Calculated properties

ordered Mg0.8Zn0.2Ag in P4/mmm, (110)-oriented surface, 9.2 Å thick layer
functional: vdW-DF-cx
remark: doubtful: it includes the strain energy of another functional's geometry
surface energy σ: 1.21 J m-2